Computed values

With HSE06 on r2SCAN geometries, we obtain for Zn on Ga's site at the As core of the Lomer edge dislocation in GaAs (No. 216) (Burgers vector 1/2⟨110⟩, line along ⟨110⟩, glide plane (001), core structure: 5/7 ring, one defect per 16.0 Å of line) (remark: the same calculation in r2SCAN missed its lab check in Si; includes the potential of a charged line, which depends on the cell; the crystal between the cell's cores is strongly sheared) a binding energy to the dislocation in charge state -1 (positive = attractive) of 0.79 eV.
Calculations on interstitial Na at the Si core of the Frank partial of vacancy type in SiC (No. 186) (4H polytype, b = 1/4[0001], u = ⟨11-20⟩, stacking-fault plane (0001), lowest-energy core model found, linear defect density 1 per 12.3 Å) with HSE06 on r2SCAN geometries (remark: the same calculation in r2SCAN missed its lab check in Si) yield a binding energy to the dislocation in charge state +1 (positive = attractive) of 3.69 eV.